{"compound": "4H-silicon carbide", "system": "zirconium-on-silicon substitution, 4H, Si(k) site, neutral charge state, defect concentration 1×10²⁰ cm⁻³, directionally averaged", "method": "r²SCAN + T-matrix and Boltzmann transport", "remark": "this method missed its lab check", "κ_lat(200 K) [W m⁻¹ K⁻¹]": 259, "κ_lat(400 K) [W m⁻¹ K⁻¹]": 126, "κ_lat(600 K) [W m⁻¹ K⁻¹]": 87.1}